Simulation summary

According to r²SCAN+SOC, Ge2SeTe (No. 123) has a computed VBM–CBM gap of 0.00 eV.